amorphous InGaZnO4 with a low mass density of 4.75 g cm⁻³, Zn atom (bonded to 5 O; 2.75 Å from the defect) at interstitial H (charge +1; as a hydroxyl; nearest metals In at 2.6 Å, In at 2.6 Å, Zn at 2.8 Å, In at 2.8 Å and Zn at 3.0 Å) | DFT (r2SCAN) (remark: not checked against measurements; a learned potential made the glass; without the cell's charged background, about 0.2 eV higher per unit of positive charge; with the core hole its sign may differ) | initial-state Zn 1s core-level binding energy shift relative to the Zn average in the defect-free film -0.15 eV | defect-induced initial-state shift in the Zn 1s binding energy of the same atom 0.21 eV